At the LDA level, Rh2Pd3 in R-3m shows a μs (repulsion due to spin fluctuations) of 0.35.

At the r²SCAN+rVV10 level, ErNiIn in P-62m shows an elastic shear modulus of 36 GPa and an elastic modulus of 96 GPa.

According to r²SCAN, Fe3Al2 in Fdd2 has a magnetic moment per atom of 1.46 μB per atom.

According to r²SCAN+rVV10, InSbS in C2/m has an elastic shear modulus of 11 GPa and an elastic modulus of 28 GPa.

According to r²SCAN, Zr5C3As2 in R-3m has an elongation of the equilibrium crystal shape of 1.3, a Wulff shape flatness of 1, a percentage area of the main crystallographic form in the equilibrium habit of 50 %, a Wulff-shape surface energy Σγ_hkl A_hkl/ΣA_hkl of 1.659 J m-2, an E_form (5 nm NP) of -0.903 eV atom⁻¹ and a particle sphericity from the Wulff construction of 0.91.

According to RPBE, the (110) surface of indium(III) arsenide (remark: relaxed again to a volume 9% larger than its try's) has a *CO adsorption energy ΔE from RPBE of -0.05 eV, a *COOH adsorption energy ΔE from RPBE of 0.42 eV and a RPBE adsorption energy difference (CO minus COOH) of -0.47 eV.

At the r²SCAN level, wurtzite-stannite copper magnesium tin sulfide shows an elastic shear modulus of 26 GPa and an elastic modulus of 70 GPa.

At the r²SCAN level, the (10-1) surface of Ta2N3 in P2_1/m (remark: perhaps lowered by a distortion) shows a surface energy of 1.93 J m-2.

At the HSE06 with spin-orbit coupling level, InAsSe in Pbam shows a calculated energy band gap of 1.23 eV.

At the r²SCAN level, CrCoP in Pnma shows a largest atom-resolved magnetic moment of 2.16 Bohr magnetons, a magnetisation μ0M of 0.00 T, an unsigned degree of spin polarisation at EF of 0.00 % and a lowest energy among non-FM spin configurations, referenced to FM of -90 meV per magnetic atom.

According to HSE06, AgMg2GaS4 in I-42m has a calculated direct band gap of 3.37 eV.

At the PBEsol level, Heusler Ni2HfAl in Fm-3m shows an elastic shear modulus of 48 GPa and an elastic modulus of 133 GPa.